DFT results

Compound & System & Theory & Remark & Solution energy at the most stable site (per atom, from H2 gas) [eV] \\
\hline
an extra H atom in amorphous Ru72B28 & in one cell, at the most stable site, with nearby atoms Ru 1.80, Ru 1.91, Ru 1.98, Ru 2.07 Å away, without zero-point energy & PBEsol on rescaled r2SCAN geometries & the same calculation in r2SCAN missed its lab check on diffusion barriers; a learned potential made the glass & -0.30 \\